DFT results

Q: What does r2SCAN+rVV10 give for a surface O atom (bonded to Hf, and to Mo of the adsorbate; 0.7 Å above the adsorbate-free surface's top heavy atom) beside the adsorbed product of the step O-MoF5* + H2O → O-MoF4(OH)* + HF (earlier: MoF6 binds at O-H and loses F as HF) on hydroxylated monoclinic HfO2(-111) surface (2.3 terminal OH/nm², 2.3 bridging OH/nm²) (at a coverage of 0.76/nm²) (remark: the product may have lower forms)?
A: The d(O–Hf) is 2.29 Å and the O–Mo bond length to the adsorbate is 1.72 Å.